First-principles data

r²SCAN run on CuAu-ordered InCuS2, Cr_In defect, 1 in 8 finished: total spin magnetic moment of the cell = 3 μ_B, maximum local spin moment = 3.101 μ_B
HISS run on Sn2Pd3Sc2 (space group R3m), (11-20) facet, 9.1 Å film finished: calculated electronic band gap = 0.00 eV
SOGGA run on CuSO4, N_O defect (1-fold site) in a sheet, 1 in 16 (remark: not the ground state; doubtful: it includes the strain energy of another functional's geometry) finished: energy of substitution = 3.46 eV
HSE run on tistarite (Ti2O3), Au_Ti defect, 25% Au (remark: doubtful: the run may have ended in a false, metastable or unconverged electronic or spin state) finished: electronic DOS in a window of about ±0.4 eV centered on the Fermi energy = 0.317 states/eV per atom